compound; space group; functional; net magnetic moment [μB/atom]
seligmannite CuPbAsS3; -; r2SCAN+rVV10; 0.00
ZnPdCa2; R3m; r2SCAN+rVV10; 0.00
Be7Mg8GeTe16; I-4; HSEsol; 0.00
Al4HfC4; P-3m1; DFT-LDA; 0.00